| Compound | Case | Method | Remark | Maximum energy along the proposed reaction path, relative to the gas-phase reactant [eV] |
|---|---|---|---|---|
| MoOCl4* dissociation to MoOCl3* + Cl* at the (111) surface of molybdenum | - | RPBE//rev-vdW-DF2 | it probably has a faster way to split; no saddle, as the path falls straight to the products; a reactant or product has no intact minimum; further bonds break past the saddle | -4.68 |
| the reaction RuO4* → RuO3* + O* on Ru(0001) precovered with 7.9 H per nm² | 1.02 nm² cell | rev-vdW-DF2 | this method missed its lab check on clean surfaces' barriers; no saddle, as the path falls straight to the products; the top lies below the separated reactants or products | -4.38 |
| BHF2* dissociation to BF2* + H* at the (111) surface of iridium | - | r²SCAN+rVV10//rev-vdW-DF2 | the same calculation in rev-vdW-DF2 missed its lab check; no saddle was found on the path; a reactant or product has no intact minimum | -0.31 |
| WOI4* dissociation to WI4* + O* at the (110) surface of tungsten | - | RPBE//rev-vdW-DF2 | no saddle, as the path falls straight to the products; a reactant or product has no intact minimum; further bonds break past the saddle | -4.80 |
| the reaction HF* → F* + H* on N-terminated ε-TaN(10-11) | - | r²SCAN+rVV10//rev-vdW-DF2 | the same calculation in rev-vdW-DF2 missed its lab check; no saddle, as the path falls straight to the products; a reactant or product has no intact minimum | -0.97 |
| formation of 2 bromine adatoms from adsorbed Br2 on silicon-terminated tetragonal WSi2(112) | - | rev-vdW-DF2 | this method missed its lab check; no saddle, as the path falls straight to the products; a reactant or product has no intact minimum | -2.48 |